Cs7KCd4Pb4 [P1], far pair by hybrid DFT (HSE06) -> d_min(K–K) 5.985 Å